| crystal | space group | theory | incompressibility [GPa] |
|---|---|---|---|
| ordered AlP0.8As0.2 | I-4m2 | GFN1-xTB (tight binding) | 69 |